Simulation summary

[DFT-PBEsol] ordered GaTe0.5Se0.5, sheet (remark: doubtful): VBM depth below vacuum = 5.1 eV
[revPBE+D3(BJ)] Al2BN3, sheet: VBM depth below vacuum = 5.2 eV
[HSE06@PBE] (11-20)-oriented ZnHgCdS3 surface (space group P3m1, trigonal), d_slab = 4.1 Å: VBM depth below vacuum = 6.6 eV
[PW91] (11-20)-oriented ordered Mg0.25Zn0.75S0.5Se0.5 surface (space group P3m1, trigonal), d_slab = 8.0 Å: VBM depth below vacuum = 6.1 eV
[DFT-PBEsol] (11-20)-oriented ordered Sn0.75Si0.25 surface (space group P3m1, trigonal), H-capped slab of thickness 6.6 Å: VBM depth below vacuum = 5.0 eV
[DFT-PBE] (11-20)-oriented YLaO3 surface (space group P3m1, trigonal), d_slab = 7.6 Å: VBM depth below vacuum = 4.2 eV
[HSE06@PBE] (11-20)-oriented Cd2MgSeTe2 surface (space group P3m1, trigonal), d_slab = 8.9 Å: VBM depth below vacuum = 6.0 eV
[PBE0@PBE] beta-Ga2O3 (space group C2/m), (100) surface, 11.9 Å film: VBM depth below vacuum = 8.8 eV
[DFT-r2SCAN] (11-20)-oriented ordered Sn0.25Ge0.75 surface (space group P3m1, trigonal), H-capped slab of thickness 6.2 Å: VBM depth below vacuum = 5.1 eV
[HSEsol] alpha-SnS (space group Pnma), (010) surface, 8.0 Å film: VBM depth below vacuum = 5.5 eV; vs expt.: SnS (Pnma): ionisation energy 4.71 eV (single crystal, 300 K, XPS)
[PBE+D3(BJ)] WSeS (space group C2/m, monoclinic), sheet, 1-layer-thick film: VBM depth below vacuum = 5.3 eV
[DFT-HSE06] PbSnSTe (space group Pmmn), (100) surface, 8.7 Å film: VBM depth below vacuum = 4.5 eV